compound; system; functional; remark; result
the aqueous cleavage of the Si-N bond of Si(OH)3-NHSi(CH3)3 (a cluster model of SiCN) by H3PO4; 3 further explicit waters, etchant at 1 mol/L, associative path; ωB97M-V/C-PCM//B3LYP-D4; "this method missed its lab check; ωB97M-V's Si-N barriers are far below those from measured etch rates"; "Gibbs free energy of activation ΔG‡ at 25 °C for the greatest climb from the reactants or any previously reached minimum 19.1 kJ/mol; log10 of the pseudo-first-order Eyring rate constant per bond in s⁻¹ at 25 °C and 1 mol/L etchant 9.4"
substitutional Ag at the Ni site 4.0 Å below the Ni/Si-terminated NiSi(111) surface; axis convention b < a < c; RPBE on rescaled rev-vdW-DF2 geometries; the same calculation in rev-vdW-DF2 missed its lab check on pure metals; substitution energy of Ag for Ni relative to solid Ag and ferromagnetic bulk Ni 2.34 eV
the fcc Cu(111) / 11 atomic planes of Ta-terminated WC-type TaN(0001) / fcc Cu(111) junction; listed from the bottom up, matched at 4:3:4 surface cells, strained by up to 0.4%, each crystal's close-packed rows turned from the last one's by 30° then 30°, the two leads aligned; DFT (r2SCAN); an idealized interface; "net Bader charge per unit area of the lower Cu -3.6 e/nm²; total Bader net charge of the TaN divided by cross-sectional area 7.2 e/nm²; net Bader charge per unit area of the upper Cu -3.6 e/nm²"
surface reaction AlH(CH₃)₂F* + RuF₄* ⟶ Al(CH₃)₂F* + RuHF₄* on the Al-terminated RuAl(100) slab; -; RPBE//rev-vdW-DF2; "the barrier may be too low, as DFT didn't follow the whole path; a much lower path may exist"; E_TS − E_IS, with the reactants adsorbed separately as the initial state 1.44 eV
Si vacancy near the interface of pseudomorphic Si₀.₇₅Ge₀.₂₅ on Si(001); z = 7.6 Å into Si₀.₇₅Ge₀.₂₅, with z = 0 at interface 1, site surrounded by 1 Ge and 3 Si nearest neighbours; DFT (r2SCAN); "one site in one model; the same calculation in HSE06 missed its lab check"; "(0/-1) charge transition level above the VBM of Si₀.₇₅Ge₀.₂₅ 0.34 eV; (-1/-2) charge transition level above the VBM of Si₀.₇₅Ge₀.₂₅ 0.54 eV"
O + Cl system (two neutral atoms in free space); lowest-lying state found, measured from the free-atom dissociation limit; scalar-relativistic CCSD(T); not checked against measurements; "potential energy of interaction with the atoms 0.8 Å apart 68.54 eV; potential energy of interaction with the atoms 0.9 Å apart 35.85 eV; potential energy of interaction with the atoms 1 Å apart 17.65 eV; potential energy of interaction with the atoms 1.1 Å apart 7.592 eV; potential energy of interaction with the atoms 1.2 Å apart 2.143 eV; potential energy of interaction with the atoms 1.3 Å apart -0.698 eV"
adsorbate-free Mo(110); C atom (bonded to 3 H and C) of intact adsorbed RuCpEt(CO)2, at a coverage of 0.89/nm²; RPBE ΔSCF on r2SCAN+rVV10 geometries; its lab check passed, but had no case like this; binding energy E_b of the carbon 1s level with respect to the Fermi energy after calibration to one experimental line 284.64 eV
Si₃Ge in the P-4m2 structure with 3.12% substitution of Ge by Ga (3.8×10²⁰ cm⁻³); ordered alloy supercell, periodic charge-neutral doping, pristine r2SCAN lattice constants, SOC not included; LAK on r2SCAN geometries; the same calculation in HSE06 missed its lab check; "free-hole optical mass m_opt 0.348 m0; unscreened free-carrier plasma energy 1.22 eV"